Compound & Symmetry & Method & Result \\
\hline
BaPtP (barium platinum phosphide) & No. 14 & r2SCAN+rVV10 & avg. Bader charge (Ba) 1.32 e; avg. Bader charge (Pt) -0.77 e; avg. Bader charge (P) -0.54 e \\
ScPt5Sb (scandium platinum antimonide) & No. 123 & DFT (r2SCAN) & avg. Bader charge (Sc) 1.74 e; avg. Bader charge (Pt) -0.53 e; avg. Bader charge (Sb) 0.89 e \\
Cs3Ag2NpBr9 & P-3m1 & r2SCAN+U & avg. Bader charge (Cs) 0.88 e; avg. Bader charge (Ag) 0.54 e; avg. Bader charge (Np) 2.13 e; avg. Bader charge (Br) -0.65 e \\
YTiRu2 intermetallic & No. 123 & DFT (r2SCAN) & avg. Bader charge (Y) 1.47 e; avg. Bader charge (Ti) 1.43 e; avg. Bader charge (Ru) -1.45 e \\
Hf3Mn2Ga6 & Pmmn & DFT (r2SCAN) & avg. Bader charge (Hf) 1.35 e; avg. Bader charge (Mn) 0.14 e; avg. Bader charge (Ga) -0.72 e \\
LaAuOS & P21 & DFT (r2SCAN) & avg. Bader charge (La) 2.07 e; avg. Bader charge (Au) 0.04 e; avg. Bader charge (O) -1.36 e; avg. Bader charge (S) -0.75 e \\
Pd4CuSb (palladium copper antimonide) & No. 65 & DFT (r2SCAN) & avg. Bader charge (Pd) -0.25 e; avg. Bader charge (Cu) 0.28 e; avg. Bader charge (Sb) 0.71 e \\
RbTlMnCl4 (rubidium thallium manganese chloride) & No. 11 & r2SCAN+U+rVV10 & avg. Bader charge (Rb) 0.86 e; avg. Bader charge (Tl) 0.78 e; avg. Bader charge (Mn) 1.37 e; avg. Bader charge (Cl) -0.75 e \\
EuRh2Si2 (europium rhodium silicide) & No. 139 & DFT (r2SCAN) & avg. Bader charge (Eu) 1.40 e; avg. Bader charge (Rh) -0.98 e; avg. Bader charge (Si) 0.28 e \\
Zr6FeAl2H10 (zirconium iron aluminum hydride) & No. 190 & DFT (r2SCAN) & avg. Bader charge (Zr) 1.42 e; avg. Bader charge (Fe) -0.01 e; avg. Bader charge (Al) -0.91 e; avg. Bader charge (H) -0.67 e \\
ordered PbSe0.25S0.75 & No. 65 & r2SCAN+rVV10 & avg. Bader charge (Pb) 1.03 e; avg. Bader charge (Se) -0.95 e; avg. Bader charge (S) -1.06 e \\
Rb2LiInBi2 & Ibam & r2SCAN+rVV10 & avg. Bader charge (Rb) 0.72 e; avg. Bader charge (Li) 0.87 e; avg. Bader charge (In) 0.30 e; avg. Bader charge (Bi) -1.30 e \\
CsBS2 & No. 167 & r2SCAN+rVV10 & avg. Bader charge (Cs) 0.83 e; avg. Bader charge (B) 1.77 e; avg. Bader charge (S) -1.30 e \\
KSbP2S6 & No. 4 & DFT (r2SCAN) & avg. Bader charge (K) 0.85 e; avg. Bader charge (Sb) 1.33 e; avg. Bader charge (P) 1.39 e; avg. Bader charge (S) -0.83 e \\
NaPuSn2Cl8 (sodium plutonium tin chloride) & No. 2 & r2SCAN+U & avg. Bader charge (Na) 0.90 e; avg. Bader charge (Pu) 2.08 e; avg. Bader charge (Sn) 1.37 e; avg. Bader charge (Cl) -0.71 e \\
LaCoSi2 & R-3m & DFT (r2SCAN) & avg. Bader charge (La) 1.38 e; avg. Bader charge (Co) -0.81 e; avg. Bader charge (Si) -0.29 e \\
C7H19Cl2N3OPtS & No. 9 & r2SCAN+rVV10 & avg. Bader charge (Cl) -0.58 e \\
Hf3Ni6P5 (hafnium nickel phosphide) & No. 59 & DFT (r2SCAN) & avg. Bader charge (Hf) 1.80 e; avg. Bader charge (Ni) -0.12 e; avg. Bader charge (P) -0.93 e \\
MnIrGa & P-62m & DFT (r2SCAN) & avg. Bader charge (Mn) 0.86 e; avg. Bader charge (Ir) -1.30 e; avg. Bader charge (Ga) 0.45 e \\
EuY2Te4 (europium yttrium telluride) & No. 10 & r2SCAN+rVV10 & avg. Bader charge (Eu) 1.42 e; avg. Bader charge (Y) 1.86 e; avg. Bader charge (Te) -1.28 e \\
YbAg2Si2 (ytterbium silver silicide) & No. 139 & DFT (r2SCAN) & avg. Bader charge (Yb) 1.48 e; avg. Bader charge (Ag) -0.35 e; avg. Bader charge (Si) -0.39 e \\
CoMnS4 (cobalt manganese sulfide) & No. 14 & DFT (r2SCAN) & avg. Bader charge (Co) 0.88 e; avg. Bader charge (Mn) 1.27 e; avg. Bader charge (S) -0.54 e \\
NbVMo2 intermetallic & No. 51 & DFT (r2SCAN) & avg. Bader charge (Nb) 0.54 e; avg. Bader charge (V) 0.66 e; avg. Bader charge (Mo) -0.60 e \\
PdRuO4 (palladium ruthenium oxide) & No. 14 & DFT (r2SCAN) & avg. Bader charge (Pd) 1.54 e; avg. Bader charge (Ru) 1.97 e; avg. Bader charge (O) -0.88 e \\
Mg2PdZnGa intermetallic & No. 11 & DFT (r2SCAN) & avg. Bader charge (Mg) 1.54 e; avg. Bader charge (Pd) -1.97 e; avg. Bader charge (Zn) -0.92 e; avg. Bader charge (Ga) -0.20 e \\
La5Pb3P & P63/mcm & DFT (r2SCAN) & avg. Bader charge (La) 1.42 e; avg. Bader charge (Pb) -1.79 e; avg. Bader charge (P) -1.71 e \\
Y5Co2Cu intermetallic & No. 140 & DFT (r2SCAN) & avg. Bader charge (Y) 1.27 e; avg. Bader charge (Co) -1.98 e; avg. Bader charge (Cu) -2.38 e \\
Na2Au intermetallic & No. 140 & DFT (r2SCAN) & avg. Bader charge (Na) 0.71 e; avg. Bader charge (Au) -1.42 e \\
Ca5Mn3Cl16 (calcium manganese chloride) & No. 8 & r2SCAN+U+rVV10 & avg. Bader charge (Ca) 1.59 e; avg. Bader charge (Mn) 1.46 e; avg. Bader charge (Cl) -0.77 e \\
YbNi2H6 (ytterbium nickel hydride) & No. 191 & DFT (r2SCAN) & avg. Bader charge (Yb) 1.69 e; avg. Bader charge (Ni) 0.25 e; avg. Bader charge (H) -0.36 e \\
Ca2Sc3Pt4 intermetallic & No. 14 & DFT (r2SCAN) & avg. Bader charge (Ca) 1.39 e; avg. Bader charge (Sc) 1.61 e; avg. Bader charge (Pt) -1.90 e \\
K2CuFe(CN)6 & C2/m & DFT (r2SCAN) & avg. Bader charge (K) 0.90 e; avg. Bader charge (Cu) 1.29 e; avg. Bader charge (Fe) 1.05 e; avg. Bader charge (C) 0.82 e; avg. Bader charge (N) -1.51 e \\